amorphous InGaZnO4, Zn atom (bonded to 5 O; to 4 O without the defect; 3.49 Å from the defect) at interstitial H (charge +1; as a hydroxyl; nearest metals Zn at 2.5 Å, Zn at 2.5 Å, In at 2.6 Å, Zn at 2.7 Å and Ga at 3.1 Å) by LAK on r2SCAN geometries (remark: such values missed their lab check; a learned potential made the glass; includes a lasting rearrangement of the glass) -> quadrupole coupling C_Q of ⁶⁷Zn 23.2 MHz